Calculations on the recoil ejection of Cl from the surface of clean Cu(111) + 9.1 Cl/nm² (kick along the outward normal to the Cl atom, which has 3 Cl-Cu bonds to the surface and is outermost, 0.66 nm² cell at 0 K) with r2SCAN molecular dynamics (remark: this method missed its lab check on differences between elements' cohesive energies; may be off, as the trajectory didn't conserve energy well; from the kinematics of one elastic head-on hit from behind, so not a sputtering threshold) yield a lowest helium ion kinetic energy that can impart the threshold recoil of 7.90 eV, a lowest neon ion kinetic energy that can impart the threshold recoil of 3.12 eV, a lowest argon ion kinetic energy that can impart the threshold recoil of 2.89 eV, a lowest krypton ion kinetic energy that can impart the threshold recoil of 3.45 eV, a lowest xenon ion kinetic energy that can impart the threshold recoil of 4.30 eV and a minimum incident electron energy to transfer the threshold recoil energy of 44.6 keV.
Calculations on the recoil ejection of N from the surface of clean Mo(100) + 7.6 N/nm² (kick along the outward normal to the N atom, which has 4 N-Mo bonds to the surface and lies 0.03 Å below the highest atom, 0.79 nm² cell at 0 K) with r2SCAN molecular dynamics (remark: this method missed its lab check on differences between elements' cohesive energies; from the kinematics of one elastic head-on hit from behind, so not a sputtering threshold) yield a lowest helium ion kinetic energy that can impart the threshold recoil of 10.7 eV, a lowest neon ion kinetic energy that can impart the threshold recoil of 7.61 eV, a lowest argon ion kinetic energy that can impart the threshold recoil of 9.58 eV, a lowest krypton ion kinetic energy that can impart the threshold recoil of 15.0 eV, a lowest xenon ion kinetic energy that can impart the threshold recoil of 21.1 eV and a minimum incident electron energy to transfer the threshold recoil energy of 45.0 keV.